DFT results

| Compound | Symmetry | Case | Functional | Remark | Result |
|---|---|---|---|---|---|
| orthorhombic Re2RuPtSi2 | Pmn21 | - | SevenNet-0 (machine-learned potential) | without LO-TO splitting | maximum zone-center phonon frequency (no LO-TO splitting) 379 cm^-1 |
| monoclinic CsK3Se6 | Cm | - | PBE | - | density ρ 3.516 g cm⁻³; average nearest-neighbor distance 2.819 Å; a-axis length 10.85 Å; b-axis length 7.870 Å; c 8.012 Å; lattice parameter β (conventional cell) 91.46 ° |
| monoclinic Ta2Mo2AsP3(010) surface | Cm | d_slab = 5.0 Å | r2SCAN+SOC | doubtful: it includes the strain energy of another functional's geometry | surface energy per unit area 2.6 J/m2 |
| Hf3TeSe2S3 | - | sheet | PBEsol | - | enthalpy of mixing from the two-dimensional end members HfSeS and HfTeS of the same structure type 0.862 meV/atom |
| rhombohedral SnZnTe2 | R3m | - | r2SCAN+D3(BJ) | - | a-axis length 4.261 Å; c 25.13 Å |
| rhombohedral PbSnSeTe(11-20) surface | R3m | d_slab = 4.4 Å | PBE | - | valence band maximum below the vacuum level 4.7 eV |
| InGaS2 | R3m | - | r2SCAN+rVV10 | - | computed minimum direct band gap 1.347 eV |
| rhombohedral Fe3Ni2(0001) surface | R-3m | d_slab = 4.1 Å | LDA | - | net spin moment 2.0 μB per atom |
| monoclinic Ta5WNb2C6 | Pm | - | PBEsol | - | density ρ 13.29 g cm⁻³; average nearest-neighbor distance 2.174 Å; a-axis length 5.364 Å; b-axis length 3.099 Å; c 10.28 Å; lattice parameter β (conventional cell) 99.99 ° |
| trigonal SnSi2Ge3 | P3m1 | Sb substitutional on Si (site 2 of 4), site fraction 1/12 | PBE | - | a-axis length 4.119 Å; c 20.40 Å; mean dopant–neighbour distance over the 4 closest atoms 2.717 Å; change in cell volume per atom 1.974 % |
| beta-CuCl(10-10) surface | - | d_slab = 16.6 Å | PBEsol | - | conduction band minimum below the vacuum level 4.3 eV |
| Ta2GeSi3 | C2 | - | PBE | - | a-axis length 4.850 Å; b-axis length 8.641 Å; c 4.986 Å; density ρ 9.433 g cm⁻³; average nearest-neighbor distance 2.568 Å; average distance from Ta to its 10 nearest neighbors 2.759 Å |